## Mg2Zn8Se2Te3S5 (Pm)
LDA results
hole conductivity effective mass (directional harmonic mean): 0.285 m₀

## CdZnHg2Se3Te (No. 8)
TASK results
hole conductivity effective mass (directional harmonic mean): 0.201 m₀

## CuAg2TaSSe3 (No. 8)
BEEF-vdW results
hole conductivity effective mass (directional harmonic mean): 1.052 m₀
excess enthalpy over a mechanical mixture of R3m Ag3TaSSe3 and R3m Cu3TaSSe3: -7.827 meV/atom

## Si8P7N (Cm)
vdW-DF2 results
remark: doubtful: the gap is so narrow that the bands may be inverted
hole conductivity effective mass (directional harmonic mean): 0.415 m₀